Calculated properties

ordered Sn₀.₃Ge₀.₄Si₀.₃ (No. 44) | HSE | calculated maximum gap around the Fermi energy: 0.663 eV | calculated HOMO-LUMO energy gap ΔEHL: 0.663 eV